DFT-PBEsol gives Ba3As (R-3m) a near-Fermi-level density of states (DOS, window half-width ≈ 0.2 eV) of 1.240 states/eV per atom, a mean Fermi velocity ⟨v_F⟩ of 1.924 10⁵ m/s, an elastic constant C11 of 28.31 GPa, an elastic constant C12 of 10.21 GPa, an elastic constant C13 of 7.16 GPa and an elastic constant C33 of 24.71 GPa.
PBEsol+SOC gives the (010) surface plane of Co₂YLa (Amm2) (4.0 Å film) (remark: doubtful) a near-Fermi-level density of states (DOS, window half-width ≈ 0.2 eV) of 1.176 states/eV per atom.
DFT-r2SCAN predicts that a (110) film of Ta4WMo (about 9 Å thick, with Fe for the outermost W) has a near-Fermi-level density of states (DOS, window half-width ≈ 0.2 eV) of 0.863 states/eV per atom.
r²SCAN+rVV10 predicts that the (110) surface plane of Fe₄MnHf₅ (P4/mmm) (8.8 Å film) has a near-Fermi-level density of states (DOS, window half-width ≈ 0.2 eV) of 0.670 states/eV per atom, a spin polarisation near the Fermi level of -31.00 % and a maximum local spin moment of 3.487 μB.
DFT-r2SCAN gives Fe3Pt2Ni (P4/mmm) a near-Fermi-level density of states (DOS, window half-width ≈ 0.2 eV) of 0.684 states/eV per atom, a spin polarisation near the Fermi level of -59.36 % and a maximum local spin moment of 3.246 μB.
DFT-PBEsol gives a (110) film of LaAgCu (about 8 Å thick (on the ordered crystal's own axes), with Y for the outermost La) a near-Fermi-level density of states (DOS, window half-width ≈ 0.2 eV) of 0.703 states/eV per atom.
DFT-r2SCAN gives the (100) surface of Cs3PtO4 (I4/mmm) (6.7 Å film) a near-Fermi-level density of states (DOS, window half-width ≈ 0.2 eV) of 1.375 states/eV per atom.
r²SCAN+SOC gives the (10-10) surface of Ta3V3Rh2 (R32) (4.0 Å film) a near-Fermi-level density of states (DOS, window half-width ≈ 0.2 eV) of 1.021 states/eV per atom.
DFT-r2SCAN predicts that the (100) surface plane of SnNi₃ (I4/mmm) (5.6 Å film) has a near-Fermi-level density of states (DOS, window half-width ≈ 0.2 eV) of 1.233 states/eV per atom.
DFT-PBEsol gives the (11-20) surface plane of ZnCuHf (P-6m2) (8.6 Å film) a near-Fermi-level density of states (DOS, window half-width ≈ 0.2 eV) of 0.918 states/eV per atom.
DFT-HSE06 predicts that the (100) surface plane of Zn₅Ag₄ (I4/mmm) (8.2 Å film) has a near-Fermi-level density of states (DOS, window half-width ≈ 0.2 eV) of 0.261 states/eV per atom.
DFT-PBEsol gives the (110) surface of Sc2ZnN (Cmcm) (9.3 Å film) a near-Fermi-level density of states (DOS, window half-width ≈ 0.2 eV) of 0.656 states/eV per atom.